Simulation summary

Task: estimate the DFT-LDA result for CsHgCl3 in Pm-3m (fixed CsPbCl3 cell) (remark: without LO-TO splitting).
Answer: top optical phonon 134 cm⁻¹

Task: estimate the MACE-MPA-0 (machine-learned potential) result for ScNiZnAl in F-43m (remark: without LO-TO splitting).
Answer: top optical phonon 260 cm⁻¹

Task: estimate the MACE-MPA-0 (machine-learned potential) result for Cr5Ga2C3 in R-3m (remark: without LO-TO splitting).
Answer: top optical phonon 611 cm⁻¹

Q: What does BEEF-vdW give for RuCo in Pmma (remark: doubtful; without LO-TO splitting)?
A: The top optical phonon is 262 cm⁻¹.